Calculated properties

Al<sub>3</sub>IrRe in P3m1, No. 156 by r2SCAN => crystallographic density D<sub>x</sub> 9.60 g/cm^3, energy above the lowest-energy combination of other phases 324 meV per atom, crystal binding energy relative to isolated atoms 5.41 eV/atom, DOS at E<sub>F</sub> 0.61 per eV per atom
Ga<sub>3</sub>IO<sub>8</sub> in P2, No. 3 by optB86b-vdW => computed energy gap 0.66 eV
TcLa<sub>11</sub>Te<sub>11</sub>S<sub>6</sub>I in Cm, No. 8 by r²SCANh => ΔH<sub>f</sub> -1.94 eV/atom
ZrZnK<sub>2</sub>Se<sub>3</sub>S in Cm, No. 8 by r2SCAN => ε<sub>∞</sub> (r2SCAN) 6.01
Ca<sub>4</sub>KP<sub>2</sub>I<sub>3</sub> in R-3m, No. 166 by HSE06 => computed minimum direct band gap 2.85 eV
AlNaGeSe<sub>4</sub> in I222, No. 23 by r²SCAN+rVV10 => crystallographic density D<sub>x</sub> 3.95 g/cm^3, energy above the lowest-energy combination of other phases -6 meV per atom, crystal binding energy relative to isolated atoms 3.65 eV/atom
Ca<sub>2</sub>GeSiN<sub>4</sub> in I-4, No. 82 by G₀W₀@r²SCAN => computed E<sub>g</sub>^G₀W₀ 5.44 eV
Pd<sub>2</sub>CsS<sub>3</sub> in R-3m, No. 166, hydrogen interstitial (H<sub>i</sub>) by r²SCAN+rVV10, against HSE06's band edges => donor ionization energy 0.89 eV, acceptor level above the VBM 1.69 eV, deepest defect energy level (above the VBM or below the CBM, whichever is closer) 0.89 eV, formation energy of H_i⁺ at the VBM 0.12 eV
HfMg<sub>2</sub>O<sub>4</sub> in P4<sub>1</sub>22, No. 91 by r²SCAN+U, scaled to measurement => Mn²⁺ luminescence energy from r2SCAN+U 2.55 eV
Cd6Zr7Tc(BO3)14 in R-3 by r2SCAN => ΔH<sub>f</sub> -2.67 eV/atom
Bi<sub>2</sub>Mg<sub>5</sub>Te<sub>2</sub> in I-42d, No. 122, (1 0 1) slab by r²SCAN+rVV10 => surface formation energy 0.58 J/m²
SrSeO<sub>3</sub> in Pnma, No. 62 by r²SCAN+rVV10 => bulk elastic modulus 61 GPa
Co<sub>2</sub>BaP<sub>4</sub> in I4/mmm, No. 139, (1 0 0) slab by r2SCAN => surface formation energy 0.84 J/m²
Sn<sub>7</sub>TiPaCr<sub>8</sub>As<sub>7</sub>O<sub>48</sub> in P1, No. 1 by r²SCAN+U (remark: the magnetic order is undecided) => maximum local magnetic moment 2.43 μ_B, net magnetization 0.00 T, energy by which FM order is favored over the best competing order -1 meV per magnetic atom
Zr4P2Te3 in P-3m1 by r²SCAN+rVV10 => crystallographic density D<sub>x</sub> 6.31 g/cm^3, energy above the lowest-energy combination of other phases 48 meV per atom, crystal binding energy relative to isolated atoms 5.57 eV/atom, DOS at E<sub>F</sub> 0.41 per eV per atom
TiVO4 in I-4 by r²SCAN+U => crystallographic density D<sub>x</sub> 4.42 g/cm^3, energy above the lowest-energy combination of other phases 19 meV per atom
AuW<sub>2</sub>Ta in P4/nmm, No. 129, (0 0 1) slab by r2SCAN => surface formation energy 1.59 J/m²
ZnMgO<sub>2</sub> in R-3m, No. 166 by r²SCAN+rVV10 => net magnetic moment μ 0.00 μB/atom
Al<sub>2</sub>Mn<sub>2</sub>Si in P4/nmm, No. 129 by r2SCAN => atomic volume 13.8 Å^3/atom
Zr3SiN in Cmcm by r2SCAN => computed energy gap 0.00 eV
Ni<sub>3</sub>CoH<sub>4</sub> in Pm-3m, No. 221 by r2SCAN => atomic volume 6.4 Å^3/atom
W<sub>13</sub>Ta<sub>3</sub>Rb<sub>3</sub>S<sub>32</sub> in P-6, No. 174 by r²SCAN+rVV10 => atomic volume 24.0 Å^3/atom
Hf<sub>2</sub>ThN<sub>4</sub> in Pnma, No. 62 by r²SCAN+rVV10 => atomic volume 13.1 Å^3/atom
CaLu5Sc5SiO18 in Cm by r²SCAN0 => net magnetic moment μ 0.00 μB/atom